Calculations on a Zn atom (bonded to 3 O; to 4 O without the defect; 2.79 Å from the defect) at an O vacancy (charge +2; the missing O was bonded to 1 Ga and 3 Zn; nearest metals Zn at 2.3 Å, Zn at 2.8 Å, Zn at 3.3 Å, Zn at 3.3 Å and Zn at 3.6 Å) in amorphous Ga-Zn-O with Ga:Zn = 1:2 with LAK on r²SCAN geometries (remark: such values missed their lab check; a learned potential made the glass; includes a lasting rearrangement of the glass) yield a C_Q(⁶⁷Zn) of 52.9 MHz. With DFT-HSE06, we obtain for interstitial platinum (Pt(i)) in BiSbTe3 [No. 10] (an ordered alloy) (remark: a lower state may be missing; a further charge may be stable; a charge may not be stable; this method missed its lab check) a sole stable charge state of 0.00 e. With HSE06 on r²SCAN geometries, we obtain for an O atom (bonded to 3 In and 1 Zn; 2.80 Å from the defect) at an O vacancy holding one H (charge -1; as H on metal; the missing O was bonded to 3 In and 1 Ga; nearest metals Ga at 1.6 Å, In at 1.8 Å, In at 2.3 Å, In at 2.7 Å and In at 3.4 Å) in amorphous In-Ga-Zn oxide (In:Ga:Zn = 3:1:1) (remark: such values missed their lab check; a learned potential made the glass; metals trap two of the electrons, and in HSE06 such forms are almost never as stable as charge +1) a ¹⁷O quadrupole coupling C_Q (eQV_zz/h) of 2.43 MHz. With ωB97M-V/SMD//B3LYP-D4, we obtain for peracetic acid oxidation of the Si–C bond of the low-k organosilicate model cluster Si(OH)F2–CH3 in water (3 further explicit waters, etchant at 1 mol/L, multistep oxidation) (remark: this method missed its lab check; probably too high, as this functional overestimates saddles with a long O-O bond) a Gibbs energy of the second transition state relative to the separated reactants (C-O forms, Si-C breaks and O-O breaks, 25 °C) of 134.3 kJ/mol. With RPBE//rev-vdW-DF2, we obtain for Al(CH3)3 on the Al/Ir-terminated (110) surface of IrAl at an initial F coverage of 9.8 atoms nm⁻² (1.02 nm² cell) (remark: the same calculation in rev-vdW-DF2 missed its lab check on clean surfaces; the surface itself rearranges; the layer rearranges into a higher form than its reference, and a lower one may exist; an adsorbed state may be short-lived; it may split as it lands; the layer has a lower arrangement that the search missed; the search may have missed a lower arrangement of the layer; may include a further rebuilding of the surface) a binding energy to the surface (negative if bound) of -0.92 eV. Calculations on the reaction SiH2Cl* → SiH2* + Cl* (decomposition of an adsorbed fragment; the group's Cl moves to a surface Si atom that is three or more bonds from its site, and its Si atom bonds to a surface Si atom that is two bonds from its site) at the two atoms of one dimer (Si-SiH2Cl and Si-Cl) on otherwise clean Si(001)-2×1, with one P atom in the nearest like top site that isn't bonded to the site (2.36 nm² cell) with rev-vdW-DF2//r²SCAN+rVV10 (remark: r2SCAN+rVV10 missed its lab check on barriers; a state with two lone dangling bonds may have a lower, spin-polarized form; may be too high, as neighbouring dimers tilt alike at a saddle; the reference surface relaxed to a lower form) yield an Ea of 0.60 eV. Calculations on the recoil ejection of MoN from the surface of clean Mo(110) surface after addition of 4.8 N/nm² (kick along the outward normal to the group MoN as a whole with ligands that it shared with its neighbours, which has 10 Mo-Mo, 1 Mo-N and 2 N-Mo bonds to the surface and whose Mo lies 0.94 Å below the highest atom, 0.84 nm² cell at 0 K) with r²SCAN+rVV10 on r²SCAN geometries (remark: the same calculation in r2SCAN missed its lab check on differences between elements' cohesive energies) yield an unrelaxed removal energy of neutral MoN (all atoms fixed) of 11.83 eV. With DFT-HSE06, we obtain for Mg on Si's site next to interstitial Li in alpha-quartz SiO2 [P3221] (charge 0, spin 1/2, about C1 symmetry, nucleus: Si with 4 O at 1.60 to 1.63 Å, 3.73 Å from the atom with the most spin) (remark: the isotropic part lacks core polarization) an isotropic hyperfine interaction with the ²⁹Si nucleus of 2.36 MHz and a ²⁹Si dipolar hyperfine coupling T (A∥ = a_iso + 2T) of -0.35 MHz. With RPBE ΔSCF on r²SCAN+rVV10 geometries, we obtain for a surface Co atom (bonded to 9 Co, and to I of the adsorbate; level with the adsorbate-free surface's top heavy atom; one of 10 alike) beside reacted SiI4 (split into Si (on Co) and 4 × I (on Co)) on pristine Co(0001) (coverage 1.19 per nm²) (remark: its lab check passed, but had no case like this; other products may be lower; about the mean of a spin-split line) a cobalt 2p3/2 core-electron binding energy shift (ΔCEBE) from the same level in the substrate of -0.18 eV. With DFT-HSE06, we obtain for the complex formed by an oxygen-site vacancy and a tungsten-for-hafnium substitution (V(O)–W(Hf)) in HfZrO4 [No. 7] (polar orthorhombic phase, Hf and Zr in alternate (001) planes, charge 0, spin 1, on the O site with 2 Hf and 2 Zr at a mean 2.19 Å, about C1 symmetry, nucleus: O with 1 Hf at 2.14 Å, 2 Zr at 2.15 to 2.21 Å and 1 W at 2.17 Å, 2.17 Å from the atom with the most spin) a smallest-magnitude principal value of the ¹⁷O hyperfine tensor of 0.55 MHz, an intermediate-magnitude principal value of the ¹⁷O hyperfine tensor of 2.43 MHz, a largest-magnitude principal value of the ¹⁷O hyperfine tensor of 7.19 MHz and a core contribution to the ¹⁷O Fermi contact term of 0.35 MHz. Calculations on the reaction AlI3* → AlI2* + I* on Al/Ni-terminated NiAl(110) precovered with 1.2 iPr-dad per nm² (1.64 nm² cell, iPr-dad: 1,4-diisopropyl-1,4-diazabutadiene) with harmonic transition-state theory on r²SCAN+rVV10//rev-vdW-DF2 (remark: the same calculation in rev-vdW-DF2 missed its lab check on clean surfaces' barriers; an adsorbed state may be short-lived; an earlier saddle may be higher; may be too fast, as any rise to the separated fragments isn't counted) yield a 200 °C forward rate constant, log10(k/s⁻¹) of 12.0, a 300 °C forward rate constant, log10(k/s⁻¹) of 12.0 and a 400 °C forward rate constant, log10(k/s⁻¹) of 12.1. Calculations on SiH2I on Ni-terminated δ-Ni2Si(100) (b < a < c setting) with 5.7 CO nm⁻² preadsorbed (1.05 nm² cell) with rev-vdW-DF2 (remark: this method missed its lab check on clean surfaces; the layer rearranges into a higher form than its reference, and a lower one may exist; a pose with a barely broken bond is lower; an adsorbed state may be short-lived) yield a ΔΔE_ads vs. clean surface (positive = weaker binding) of 0.73 eV. With PBEsol on rescaled r²SCAN geometries, we obtain for (311) cleavage of C [No. 227] (cut between atomic planes 0.80 Å apart) (remark: not checked against measurements; may be of another magnetic state) a relaxed W_sep (1×1 cell, total for the two surfaces) of 12.81 J/m², an ideal work of separation W_sep to create two unrelaxed surfaces of 15.79 J/m² and a maximum traction under rigid separation (estimated at the r2SCAN peak-traction opening) of 184.1 GPa. Calculations on an ordered monolayer of the alcohol C12H26O (R-OH → RO* + H*, R = dodecyl, H* on a surface anion) on clean wz-ZnO(10-10) surface (4.47 molecules per nm², 3 per cell) with optB88-vdW on rev-vdW-DF2 geometries (remark: this kind of calculation missed its lab check; such changes were mostly too negative; protons moved, so the layer isn't quite the equation's product) yield a coating-induced vacuum level shift without band bending of -0.95 eV. Calculations on CH2 adsorbed on Cl-precovered Rh(111) with 6.0 Cl atoms per nm² (1.01 nm² cell) with r²SCAN+rVV10//rev-vdW-DF2 (remark: the same calculation in rev-vdW-DF2 missed its lab check on clean surfaces; the slab's lower magnetic state isn't used) yield an E_f (vs. CH4(g), H2(g)) of 1.09 eV and a ΔΔE_ads vs. clean surface (positive = weaker binding) of 0.48 eV. With transition-state theory on r²SCAN+rVV10, we obtain for the reaction Si-H* + Ti(NMe2)4 → Si-NMe2* + TiH(NMe2)3 (ligand's swap with surface hydrogen) on H-terminated Si(100)-(2×1) with one H per dimer atom (1.18 nm² cell) (remark: not checked against measurements; the products lie above the transition state) a log10 of the rate constant (s⁻¹) for reaction from the adsorbed state at 100 °C of -0.3, a log10 of the rate constant (s⁻¹) for reaction from the adsorbed state at 200 °C of 2.3, a log10 of the rate constant (s⁻¹) for reaction from the adsorbed state at 300 °C of 4.1 and a log10 of the rate constant (s⁻¹) for reaction from the adsorbed state at 400 °C of 5.3. With optB88-vdW//rev-vdW-DF2, we obtain for the surface step CNC(CH3)NC* + O* → CNC(CH2)NC* + OH* on the (111) face of nickel (remark: the same calculation in rev-vdW-DF2 missed its lab check) an activation energy relative to the separately adsorbed reactants of 1.40 eV. With r²SCAN with semicore states, we obtain for an O atom (bonded to 3 In and 1 Zn at 2.01 to 2.55 Å) in non-crystalline In–Ga–Zn oxide with [In]:[Ga]:[Zn] = 5:1:6 (defect-free, quenched sample 6) (remark: such values missed their lab check; a learned potential made the glass) a ¹⁷O quadrupole coupling C_Q (eQV_zz/h) of 1.02 MHz. With DD-PBE0, we obtain for an O vacancy holding one H in amorphous In-Si-Zn oxide (In:Si:Zn = 3:1:2) (mean over sites) (remark: a learned potential made the glass; not checked against measurements; some of its traps are shallow in r2SCAN, and may ionise in a larger cell; at some sites another trap is over 1 eV lower) a charge-state transition level (+1/-1) under the CBM of -0.19 eV and a depth of the ε(+1/-1) transition level below the CBM, after any downhill hop at each charge of -0.36 eV. Calculations on a ferroelectric Pca2_1 ZrO2(111) film sandwiched between Ru(0001) electrodes under short-circuit conditions (6 cation planes thick, hcp Ru strained to fit the film, abrupt single-domain model, polarization counted from cubic fluorite, polarized from bottom to top, with one O vacancy just under cation plane 3 from the bottom (by its place in the cubic fluorite), on a site that is threefold in the bulk, one per 46 Å², neutral cell) with RPBE on r²SCAN+rVV10 geometries (remark: not checked against measurements; includes a change in the film far from the defect) yield a vacancy formation energy E_f (O2 reference at 0 K, no correction) of 5.30 eV. Calculations on a silver-for-tin substitution (Ag(Sn)) in rutile SnO2 [No. 136] (net spin 0 μB at charge +1 and 1 μB at charge 0) with DFT-HSE06 yield a charge-state transition level (+1/0) referenced to the VBM of 0.86 eV and a charge-state transition level (+1/0) under the CBM of 2.00 eV. With rev-vdW-DF2, we obtain for atomic H on Ir(111) pre-covered by 1,1,1,5,5,5-hexafluoropentane-2,4-dionate at 2.5 per nm² (1.61 nm² cell, hfac: hexafluoroacetylacetonate) a smallest bond length between H of the adsorbate and Ir of the surface of 1.60 angstrom. Calculations on an O atom (neighbours Ga at 1.87 Å (which has 4 O), Zn at 1.96 Å (4 O), Zn at 2.02 Å (3 O), Zn at 2.26 Å (4 O); 2.62 Å from the defect) at an O vacancy (charge 0; the missing O was bonded to 1 Ga and 2 Zn; nearest metals Ga at 1.5 Å, Zn at 1.5 Å, Zn at 1.8 Å, Ga at 3.1 Å and Zn at 3.2 Å) in amorphous Ga-Zn-O with Ga:Zn = 1:5 with r²SCAN with a full core hole (remark: such values missed their lab check; a learned potential made the glass) yield a defect-induced shift of the same atom's O K-edge onset of -0.09 eV and an O K-edge XANES centroid shift (same atom, with defect minus without) of -0.14 eV. Calculations on an O atom (bonded to 2 Ga and 2 Zn; 2.95 Å from the defect) at interstitial H (charge +1; as a hydroxyl; nearest metals Zn at 2.5 Å, Ga at 2.7 Å, In at 2.8 Å, Zn at 3.0 Å and Zn at 3.1 Å) in non-crystalline In–Ga–Zn oxide with [In]:[Ga]:[Zn] = 1:3:6 with DFT-r2SCAN (remark: not checked against measurements; a learned potential made the glass; without the cell's charged background, about 0.2 eV higher per unit of positive charge; with the core hole its sign may differ) yield an O 1s XPS binding energy shift (initial-state approximation) referenced to the mean of all O sites in the defect-free film of 0.27 eV and an O 1s binding energy shift in the initial-state approximation, relative to the same atom without the defect of -0.08 eV. Calculations on an In atom (bonded to 4 O; 2.91 Å from the defect) at interstitial H (charge -1; as H on metal; nearest metals Ga at 1.8 Å, Zn at 1.8 Å, Zn at 2.8 Å, In at 2.9 Å and Ga at 3.1 Å) in non-crystalline In–Ga–Zn oxide with [In]:[Ga]:[Zn] = 1:3:2 with DFT-r2SCAN (remark: not checked against measurements; a learned potential made the glass; usually not the lowest form at this charge; without the cell's charged background, about 0.2 eV higher per unit of positive charge; with the core hole its sign may differ) yield an In 1s XPS binding energy shift (initial-state approximation) referenced to the mean of all In sites in the defect-free film of -0.01 eV and an In 1s binding energy shift in the initial-state approximation, relative to the same atom without the defect of 0.02 eV. Calculations on a surface Hf atom (bonded to 6 O and H; 3.0 Å below the adsorbate-free surface's top heavy atom) beside intact adsorbed SiH3Cl on amorphous HfO2 with 6.7 OH per nm² (coverage 0.84 per nm²) with r²SCAN ΔSCF on r²SCAN+rVV10 geometries (remark: its lab check passed, but had no case like this; one small patch, and a learned potential made the glass; at best metastable, as a reacted form is lower; less sure for a transition metal in a compound) yield a hafnium 4f7/2 core-electron binding energy shift (ΔCEBE) from the same level in the substrate of 0.26 eV, an initial-state component of the Hf 4f7/2 binding energy shift with respect to the substrate line of 0.14 eV and a final-state contribution to the Hf 4f7/2 core-level shift relative to the substrate peak of 0.12 eV. With DFT-r2SCAN, we obtain for Ca at the Σ3 (111)[1-10] symmetric tilt grain boundary in fcc Cu (one solute atom per 0.66 nm²) (remark: only its sign was checked against measurements) a Rice-Wang change in work of separation per solute atom, solute at its most stable site on either fracture surface (negative if embrittling) of -2.50 eV and a change in work of separation per area, solute in the most favourable surface site on either side of the fracture of -0.60 J/m². With r²SCAN-D4/SMD//B3LYP-D4, we obtain for hydrolytic cleavage of the cadmium–tellurium bond of the CdTe model compound Cd(OH)(H2O)2-TeH by H3O⁺ in aqueous acid (3 further explicit waters, etchant at 1 mol/L, hydrolysis) (remark: this method missed its lab check; the metal has fewer neighbors than in many solids, so may react far more easily than its film; the metal may hold too few waters; ωB97M-V's barriers on metals are below measured ones) a ΔG‡(25 °C, largest rise from reactants or any earlier minimum) of 52.2 kJ/mol and a log10(k_Eyring/s⁻¹) per bond at 25 °C with 1 mol/L etchant of 3.7. With binary-encounter-Bethe (BEB) theory on G0W0 levels//ωB97X-D3(BJ), we obtain for gaseous GaHFCl (name: chlorofluorohydridogallium) (remark: this method missed its lab check) a peak value of the total electron ionisation cross-section Q_ion of 7.42 Å². With transition-state theory on HSE06-D3(BJ)//r²SCAN+rVV10, we obtain for the reaction O-TiCl3* + H2O → O-TiCl2(OH)* + HCl (co-reactant's ligand exchange; following O-H* + TiCl4 → O-TiCl3* + HCl; the grafted Ti is bonded to one O and two OH of the surface) on hydroxylated (0001) surface of hexagonal La2O3 with 10.0 OH groups per nm² (1.20 nm² cell) (remark: r2SCAN+rVV10 missed its lab check on barriers; the barrier may be largely the molecule's release from another site; the products lie above the transition state) a log10 of the rate constant in s⁻¹ from the adsorbed state at 400 °C of 6.9. With PBE0-D3(BJ)/SMD//B3LYP-D4 with no outer waters, we obtain for the solution-phase equilibrium CN⁻ + [Fe(CN)(H2O)5]²⁺ ⇌ [Fe(CN)2(H2O)4]⁺ + H2O (solvent: water) (ligand, in any protonation state: cyanide) (remark: the same calculation in ωB97M-V/SMD missed its lab check; the method's mean absolute error on like measurements is 10.0 log units) a log10 of the association constant at 25 °C of 7.9. Calculations on wz-Al0.75Sc0.25N:Zn,Si with 4.17% Zn and 4.17% Si as percentages of all cation sites (stress-free, one quasi-random Al32Sc12Si2Zn2N48 cell) with HSE06 on r²SCAN+rVV10 geometries (remark: this method missed its lab check) yield a theoretical E_gap (counting any defect levels) of 4.23 eV.